Formula & Symmetry & Case & Theory & Remark & Result \\
\hline
InGa$_{2}$AlSb$_{4}$ & P$\bar{4}$2m & +2% biaxial strain in (001), no Poisson relaxation & SevenNet-l3i5 (machine-learned potential) & - & energy difference ΔE with respect to the unstrained lattice 5.733 meV atom⁻¹; average in-plane stress (tensile positive) 1.405 GPa \\
MoTeS$_{4}$ & P2/m & +3% isotropic strain within the (100) plane & rVV10 & doubtful: it relaxed to a cell whose proportions differ from the given one's by over 8% & DOS within ~0.2 eV of E$_{F}$ 0.565 states/eV per atom; spin polarization ratio near the Fermi energy -4.25 %; maximum local spin moment 0.381 μB; energy difference ΔE with respect to the unstrained lattice 16.22 meV atom⁻¹; average in-plane stress (tensile positive) 3.627 GPa \\
Li$_{2}$MgCl$_{4}$ & Cmmm & - & DFT (r2SCAN) & - & highest phonon frequency at q = 0 for the cell used in the calculation 384.4 cm⁻¹ \\
Sr2YAgSe4 & P2/m & - & SevenNet-l3i5 (machine-learned potential) & - & ΔH$_{f}$ -1.59 eV/atom \\
tetragonal strontium hafnium oxide & - & +1% isotropic strain within the (001) plane & DFT (r2SCAN) & - & V/N 13.9 Å³ per atom \\
In3AlPAs3 & P3m1 & - & HSE12s & - & calculated band gap E$_{g}$ 0.98 eV \\
BaSn$_{2}$F$_{6}$ & Immm & - & hybrid DFT (HSE06) & - & calculated band gap E$_{g}$ 4.58 eV \\
PtCoO2 & R-3m & - & optB86b-vdW & - & V/N 10.3 Å³ per atom \\
Ir$_{3}$PtAl$_{4}$ & Pmmm & - & DFT-PBEsol & - & ΔH$_{f}$ -0.92 eV/atom \\
Mg$_{2}$Zn$_{2}$S$_{3}$Te & Amm2 & -3.6% strain along the [010] axis, no transverse cell relaxation & DFT-PBEsol & - & energy difference ΔE with respect to the unstrained lattice 9.463 meV atom⁻¹; uniaxial tensile stress (negative in compression) -3.727 GPa \\
K2CaH3F & Immm & - & DFT-PBEsol & - & ΔH$_{f}$ -1.07 eV/atom \\
Al$_{4}$SiGe$_{3}$O$_{14}$ & R$\bar{3}$m & - & WC & - & orientationally averaged effective hole mass (harmonic average) 1.127 m_0 \\
AgZn2InO4 & I-42m & -1% uniaxial strain along [110] & DFT-PBEsol & - & V/N 13.6 Å³ per atom \\
LiIrO2 & R-3m & - & MACE-MPA-0 (machine-learned potential) & - & V/N 10.1 Å³ per atom \\
CaPd$_{2}$Sn & R$\bar{3}$m & uniaxial [1$\bar{1}$00] strain of +3% & hybrid DFT (HSE06) & - & minimum optical phonon frequency ω$_{min}$ at the Γ point (imaginary modes negative) 79.65 cm⁻¹ \\
ZrCu$_{2}$Ge & P6$_{3}$/mmc & - & DFT-PBEsol & - & V/N 14.9 Å³ per atom \\
HfTi$_{2}$InC & P4/mmm & - & DFT-PBEsol & - & minimum optical phonon frequency ω$_{min}$ at the Γ point (imaginary modes negative) 119.8 cm⁻¹ \\
B$_{3}$P$_{2}$Sb & P$\bar{4}$m2 & - & SCAN & doubtful: it includes the strain energy of another functional's geometry & ΔH$_{f}$ -0.07 eV/atom \\
La$_{2}$InFeO$_{6}$ & R$\bar{3}$ & - & DFT (r2SCAN) & not the ground state & maximum local spin moment 4.053 μB \\
Na4Be4AsP3 & I4mm & at 3 GPa & MVS & - & calculated smallest direct gap 2.280 eV \\
Lu$_{2}$TeS & R$\bar{3}$m & - & DFT-PBEsol & - & room-temperature resistivity 51.9 μΩ·cm \\
HgSiS & Pmn2$_{1}$ & - & DFT-PBEsol & - & minimum optical phonon frequency ω$_{min}$ at the Γ point (imaginary modes negative) 35.99 cm⁻¹ \\
MoRh$_{6}$Al & P4/mmm & - & DFT (r2SCAN) & - & room-temperature resistivity 13.9 μΩ·cm \\
ScPdPtZn & F$\bar{4}$3m & - & DFT-PBEsol & doubtful: the cell is unstable against strain in DFT & c$_{11}$ 139.9 GPa; c$_{12}$ 162.7 GPa; c$_{44}$ 68.70 GPa \\